## CsRbTeI6 (space group F-43m)
GGA-PBEsol results
a: 11.56 Å
calculated density: 4.757 g/cm^3
average nearest-neighbor distance ⟨d_NN⟩: 3.187 Å
shortest Te nearest-neighbour distance: 2.930 Å
maximum first-shell bond length around tellurium: 2.930 Å

## InAlO3 (space group Cc), uniaxially strained by -1.5% along [010]
PBE+D3 results
electron band mass: 0.39 m0

## rock-salt zirconium(III) nitride (space group Fm-3m)
GGA-PBE results
remark: without LO-TO splitting
top zone-centre optical mode: 475 1/cm

## Nb6BiSb (space group Pm-3)
r²SCAN results
theoretical VBM–CBM gap: 0.00 eV

## FePt (space group R-3m), spins alternating (0001) planes
GGA-PBEsol results
theoretical VBM–CBM gap: 0.00 eV
experiment: FePt (P4/mmm): band gap 0 eV (metallic, no gap)

## LuTiO3Cl (space group C2/m)
GGA-PBE results
cell volume per atom: 14.7 Å^3/atom

## TiRuTe (space group F-43m), +4.5% (111) biaxial strain
GGA-PBEsol results
theoretical VBM–CBM gap: 0.45 eV

## Na2H2OS (space group Pm), uniaxially strained by -0.8% along [001]
DFT-LDA results
E_strain: 0.062 meV/atom
uniaxial tensile stress (negative in compression): -0.156 GPa

## TiVMoN3 (space group P3m1), 6 GPa
GGA-PBE results
cell volume per atom: 9.3 Å^3/atom

## B2 AuMg (space group Pm-3m), uniaxially strained by +2.4% along [001]
EAM (force field) results
remark: without LO-TO splitting
top zone-centre optical mode: 264 1/cm

## Sb2Se2Te (space group R3m), +2% biaxial strain in the (0001) plane, other dimensions held
PBE+D3(BJ) results
remark: doubtful: the gap is so narrow that the bands may be inverted
electron band mass: 0.12 m0

## MoSeTe, sheet
rVV10 results
remark: doubtful: the gap is so narrow that the bands may be crossed or inverted
theoretical minimum vertical band gap: 0.208 eV